{"compound": "orthorhombic GaAlPAs", "space_group": "Pmm2", "system": "+1.5% equibiaxial strain in (100)", "method": "DD-RSH-CAM", "calculated minimum direct band gap [eV]": 2.062}
{"compound": "orthorhombic CTe2 (carbon ditelluride)", "space_group": "Pbcn", "system": "+1.6% equibiaxial strain in (001), other strain components zero", "method": "HSE06+D3", "calculated minimum direct band gap [eV]": 1.718, "directionally averaged hole effective mass (harmonic mean) [m_e]": 0.543, "E_strain [meV per atom]": 0.432, "mean biaxial stress (tension positive) [GPa]": 0.125}
{"compound": "elpasolite Cs2KAlF6", "space_group": "Fm-3m", "method": "PBEsol", "calculated minimum direct band gap [eV]": 6.974}
{"compound": "Ga2P2SnO8", "space_group": "P-3", "method": "HSEsol", "calculated minimum direct band gap [eV]": 4.634}
{"compound": "monoclinic RuO4 (ruthenium tetroxide)", "space_group": "C2/c", "system": "pressure: 1.5 GPa", "method": "r²SCAN+D3(BJ)", "calculated minimum direct band gap [eV]": 2.578}
{"compound": "monoclinic C10H8I2N2Pd", "space_group": "C2/c", "method": "rVV10", "calculated minimum direct band gap [eV]": 1.428}
{"compound": "rhombohedral LaInS2", "space_group": "R-3m", "system": "-1.5% equibiaxial strain in (0001)", "method": "GW (G₀W₀@PBEsol)", "calculated minimum direct band gap [eV]": 2.743}
{"compound": "rhombohedral C5N4", "space_group": "R3c", "method": "DD-r²SCANH", "calculated minimum direct band gap [eV]": 10.12}
{"compound": "lanthanum stannate pyrochlore", "lab value": "band gap 4.3 eV (pyrochlore)", "method": "HSE06", "calculated minimum direct band gap [eV]": 4.480}
{"compound": "hcp Ar", "space_group": "P63/mmc", "system": "at 4 GPa", "lab value": "Ar (solid, Fm-3m) at ambient pressure: band gap 14.17 eV (exciton absorption spectrum)", "method": "rVV10", "calculated minimum direct band gap [eV]": 8.889}
{"compound": "tetragonal Ca2AlBiO6", "space_group": "I4/m", "method": "B3PW91", "calculated minimum direct band gap [eV]": 3.330}
{"compound": "orthorhombic K2AgAuCl5F", "space_group": "Fmm2", "method": "ωB97X", "calculated minimum direct band gap [eV]": 6.173}
{"compound": "monoclinic C4H8N12S6", "space_group": "P21/c", "method": "HSE06+D3(BJ)", "calculated minimum direct band gap [eV]": 1.191}
{"compound": "Ga3Se2S", "space_group": "P3m1", "system": "+1.5% biaxial strain in the (0001) plane, other dimensions held", "method": "TASK", "calculated minimum direct band gap [eV]": 1.897}
{"compound": "trigonal ordered In0.5Al0.5Sb", "space_group": "P3m1", "method": "HSE06@PBE", "calculated minimum direct band gap [eV]": 0.944}
{"compound": "LaNa2BiS4", "space_group": "P-1", "system": "-3% uniaxial strain along [001], other dimensions held", "method": "HSE06", "calculated minimum direct band gap [eV]": 3.439}